m-zirconia, Cl–Hf complex (Cl_O–Hf_Zr), charge 0, spin 1/2, on the O site with 3 Zr at a mean 2.09 Å, about C1 symmetry, nucleus: Zr with 7 O at 2.03 to 2.32 Å, 4.02 Å from the atom with the most spin
functional: r²SCAN on HSE06 geometries
remark: hardly checked against measurements for such a metal; the orbital term is left out, and may be large; the isotropic part lacks core polarization; in a test radical the isotropic part was over 25% off the all-electron value
⁹¹Zr dipolar hyperfine term T (A∥ = a_iso + 2T): 0.96 MHz

HfZrO4 [Pc], Pt on Hf's site, polar orthorhombic phase, Hf and Zr in alternate (001) planes, charge -3, spin 1/2, about C1 symmetry, nucleus: Zr with 7 O at 2.02 to 2.33 Å and 1 Pt at 2.77 Å, 2.77 Å from the atom with the most spin
functional: HSE06
remark: hardly checked against measurements for such a metal; this charge is never the stable one; the isotropic part lacks core polarization
⁹¹Zr dipolar hyperfine term T (A∥ = a_iso + 2T): -1.06 MHz